r2SCAN run on A-lanthanum oxide, F–Zr complex (F_O–Zr_La), charge state 0, at the O site with 6 La neighbors at 2.73 Å (remark: such values missed their lab check, which had only other elements) finished: defect-induced change in the 3d binding energy of one lanthanum atom 5.1 Å from the center of the defect (initial-state model, relative to the perfect crystal) = -0.13 eV